C15H10KNO5 in P21; r2SCAN+rVV10; C46 -1.5 GPa